Within r2SCAN ΔSCF, interstitial W in 4H-carborundum [P63mc] (4H polytype, charge 0, atom: C with 4 Si at 1.87 to 2.02 Å and 1 W at 2.33 Å, 2.3 Å from the defect) (remark: such values missed their lab check) is found to have a ΔEB(C 1s) relative to the same site in the perfect lattice of 0.42 eV, a C 1s XPS chemical shift vs. the mean of all carbon sites in the defect-free crystal of 0.45 eV, a C 1s initial-state CLS vs. the equivalent site in defect-free bulk of 0.67 eV and a final-state relaxation contribution to the C 1s BE shift from the perfect-lattice value at the same site of -0.25 eV.
An O atom (bonded to 3 In and 1 Zn; 3.09 Å from the defect) at interstitial H (charge -1; as H on metal; nearest metals Ga at 1.6 Å, In at 2.2 Å, Zn at 3.2 Å, Zn at 3.3 Å and Zn at 3.3 Å) in In-Ga-Zn oxide (amorphous, 3:1:2 metal atomic ratio) was studied in DFT (r2SCAN) (remark: such values missed their lab check; a learned potential made the glass; usually not the lowest form at this charge; the sign means little, as η is near 1), where its ¹⁷O NMR quadrupolar coupling parameter C_Q equals 1.60 MHz and its EFG asymmetry parameter η equals 0.94.
CH3NHCH2(ads) → CH3NHCH(ads) + H(ads) on the Mo(110) surface was studied in r2SCAN+rVV10//rev-vdW-DF2 (remark: not checked against measurements), where its ΔE of reaction with adsorbates at infinite separation equals -0.43 eV.
An O atom (bonded to 1 Ga and 2 Zn; to 2 Ga and 2 Zn without the defect; 1.71 Å from the defect) at an O vacancy (charge 0; the missing O was bonded to 1 Ga and 2 Zn; nearest metals Ga at 1.6 Å, Zn at 1.7 Å, Zn at 2.1 Å, Zn at 2.9 Å and Ga at 3.0 Å) in low-density a-InGaZnO4 (ρ = 5.24 g/cm³) was studied in HSE06 on r2SCAN geometries (remark: such values missed their lab check; a learned potential made the glass; includes a lasting rearrangement of the glass; the sign means little, as η is near 1), where its ¹⁷O NMR quadrupolar coupling parameter C_Q equals -4.39 MHz.